Computed values

1. (100) Na<sub>2</sub>CuAs surface in Cmcm, No. 63, outermost layer Na, subsurface CuAs, from the bulk band edges: DFT-r2SCAN electron affinity 1.5 eV
2. bismuthinite (Bi2S3) in Pnma, (100) surface, ending in S over Bi, from the bulk band edges: DFT-HSE06 electron affinity 4.0 eV
3. (210) Mg<sub>3</sub>HgSe<sub>4</sub> surface in P-43m, No. 215, outermost layer Hg (out of MgHg), subsurface Se, a half layer of Mg and Se, from the bulk band edges: r²SCAN+rVV10 electron affinity 4.3 eV
4. Zn3WN4 in Pmn21, (001) surface, ending in 3 N over Zn3W, from the bulk band edges: DFT-HSE06 electron affinity 3.2 eV
5. (102) defect chalcopyrite cadmium gallium selenide surface, outermost layer CdGa<sub>2</sub>Se<sub>3</sub>, subsurface Se, from the bulk band edges: r²SCAN+rVV10 electron affinity 4.4 eV
6. (001) Tl<sub>2</sub>Cu<sub>2</sub>Hf<sub>3</sub>Se<sub>8</sub> surface in C2/m, No. 12, outermost layer Se, subsurface Hf and Se, from the bulk band edges: r²SCAN+rVV10 electron affinity 4.6 eV
7. (001) emplectite BiCuS<sub>2</sub> surface, outermost layer S, subsurface Cu, from the bulk band edges: r²SCAN+rVV10 electron affinity 4.7 eV
8. LiTa3O8 in P21/c, (101) surface, ending in 8 O over LiTa3, from the bulk band edges: DFT-HSE06 electron affinity 4.7 eV
9. Be2PN3 in Cmc21, (110) surface, ending in BePN2 over BeN, from the bulk band edges: DFT-r2SCAN electron affinity 1.5 eV
10. K2HgO2 in I4/mmm, (101) surface, ending in K over O, from the bulk band edges: DFT-r2SCAN electron affinity 0.9 eV
11. K2FeP2O7 in P-421m, (101) surface, ending in half a plane of O over K, half a plane of O and PO, from the bulk band edges: DFT-HSE06 electron affinity 0.9 eV
12. SrZnPF in P4/nmm, (101) surface, ending in P over ZnF, from the bulk band edges: DFT-HSE06 electron affinity 3.1 eV
13. SnS in Cmc21, (150) surface, ending in S over Sn and S, from the bulk band edges: DFT-HSE06 electron affinity 3.9 eV [experiment: SnS (Pnma): electron affinity 3.65 eV (single crystal, 300 K, XPS and IPES)]
14. güggenite (Cu<sub>2</sub>MgO<sub>3</sub>), (100) surface plane, outermost layer Cu<sub>2</sub>MgO<sub>3</sub>, subsurface Cu<sub>2</sub>MgO<sub>3</sub>, from the bulk band edges: DFT-r2SCAN electron affinity 3.8 eV
15. (001) CaLa<sub>2</sub>MoO<sub>6</sub> surface in P2<sub>1</sub>/c, No. 14, outermost layer O, subsurface 2 La, from the bulk band edges: DFT-HSE06 electron affinity 0.6 eV
16. (102) ZnBeO<sub>2</sub> surface in I-42d, No. 122, outermost layer O, subsurface Zn<sub>2</sub>Be<sub>2</sub>O<sub>2</sub>, from the bulk band edges: DFT-HSE06 electron affinity 2.9 eV
17. Na2(NH3)2B12H12 in P-3m1, (10-10) surface, ending in H over H and NaN, from the bulk band edges: r²SCAN+rVV10 electron affinity 1.3 eV
18. (101) SrCaSi surface in Pnma, No. 62, outermost layer SrSi, subsurface Sr, from the bulk band edges: DFT-HSE06 electron affinity 2.2 eV
19. (0001) LaMg<sub>2</sub>ZnP<sub>3</sub> surface in P6<sub>3</sub>/mmc, No. 194, outermost layer a half layer of ZnP, subsurface Mg, from the bulk band edges: DFT-r2SCAN electron affinity 3.5 eV
20. (010) Ba<sub>2</sub>Cu<sub>2</sub>HfSe<sub>5</sub> surface in C2/m, No. 12, outermost layer Ba<sub>2</sub>Cu<sub>2</sub>HfSe<sub>5</sub>, subsurface Ba<sub>2</sub>Cu<sub>2</sub>HfSe<sub>5</sub>, from the bulk band edges: DFT-HSE06 electron affinity 3.5 eV
21. MgV<sub>2</sub>O<sub>6</sub> (magnesium metavanadate) in C2/c, No. 15, (11-1) surface plane, outermost layer O, subsurface V, from the bulk band edges: DFT-HSE06 electron affinity 5.3 eV
22. Ba<sub>3</sub>(BO<sub>3</sub>)<sub>2</sub> (barium orthoborate) in R-3c, No. 167, (01-12) surface plane, outermost layer O, subsurface Ba, from the bulk band edges: DFT-HSE06 electron affinity -0.5 eV
23. (010) Mg<sub>2</sub>NiO<sub>3</sub> surface in Immm, No. 71, outermost layer Mg<sub>2</sub>NiO<sub>3</sub>, subsurface Mg<sub>2</sub>NiO<sub>3</sub>, from the bulk band edges: r²SCAN+U electron affinity 1.1 eV
24. (10-1) MnSn<sub>5</sub>Se<sub>6</sub> surface in C2/m, No. 12, outermost layer Se, subsurface MnSn<sub>5</sub>Se<sub>4</sub>, from the bulk band edges: r²SCAN+rVV10 electron affinity 3.8 eV